At the r²SCAN+rVV10 level, MgIn2Te4 (I-42m) shows a first-neighbor distance r(Mg–Te) of 2.80 angstrom and a first-neighbor distance r(In–Te) of 2.81 angstrom.
According to DFT-r2SCAN, the Sc-Fe-Rh compound Sc6Fe2Rh (Immm, no. 71) has a shortest Fe–Fe bond length of 2.11 angstrom, a first-neighbor distance r(Sc–Fe) of 2.60 angstrom and a first-neighbor distance r(Sc–Rh) of 2.64 angstrom.
According to DFT-r2SCAN, barium gold zinc germanide (Ba2Au3ZnGe4) (P-4m2, no. 115) has a first-neighbor distance r(Au–Ge) of 2.65 angstrom, a first-neighbor distance r(Zn–Ge) of 2.67 angstrom and a first-neighbor distance r(Ba–Ge) of 3.48 angstrom.
According to DFT-r2SCAN, La2Ni3Si5 (Ibam) has a first-neighbor distance r(Ni–Si) of 2.33 angstrom and a first-neighbor distance r(La–Si) of 2.99 angstrom.
At the DFT-r2SCAN level, barium yttrium gallium oxide (BaYGa3O7) (Cmm2, no. 35) shows a first-neighbor distance r(Ga–O) of 1.79 angstrom, a first-neighbor distance r(Y–O) of 2.22 angstrom and a first-neighbor distance r(Ba–O) of 2.65 angstrom.
According to DFT-r2SCAN, lanthanum palladium copper germanide (La2PdCuGe2) (P-6m2, no. 187) has a first-neighbor distance r(Cu–Ge) of 2.49 angstrom, a first-neighbor distance r(Pd–Ge) of 2.49 angstrom and a first-neighbor distance r(La–Pd) of 3.26 angstrom.
At the r²SCAN+rVV10 level, C15H15N5O2 (P-1, no. 2) shows a first-neighbor distance r(H–O) of 0.98 angstrom, a first-neighbor distance r(H–N) of 1.03 angstrom, a first-neighbor distance r(C–H) of 1.08 angstrom and a first-neighbor distance r(C–N) of 1.32 angstrom.
According to DFT-r2SCAN, RhPSe (Pca21, no. 29) has a first-neighbor distance r(P–Se) of 2.31 angstrom and a first-neighbor distance r(Rh–P) of 2.34 angstrom.
At the DFT-r2SCAN level, strontium magnesium gold germanide (SrMgAu2Ge2) (P-3m1, no. 164) shows a first-neighbor distance r(Au–Ge) of 2.58 angstrom, a first-neighbor distance r(Mg–Au) of 2.90 angstrom and a first-neighbor distance r(Sr–Ge) of 3.30 angstrom.
According to r²SCAN+rVV10, niobium palladium telluride (Nb2PdTe5) (C2/m, no. 12) has a first-neighbor distance r(Pd–Te) of 2.60 angstrom and a first-neighbor distance r(Nb–Te) of 2.78 angstrom.
At the DFT-r2SCAN level, lanthanum cobalt silicide (La2Co12Si7) (P-6, no. 174) shows a first-neighbor distance r(Co–Si) of 2.17 angstrom, a first-neighbor distance r(La–Co) of 3.01 angstrom and a first-neighbor distance r(La–Si) of 3.03 angstrom.
At the DFT-r2SCAN level, ScOF (Fddd) shows a first-neighbor distance r(Sc–F) of 2.07 angstrom and a first-neighbor distance r(Sc–O) of 2.09 angstrom.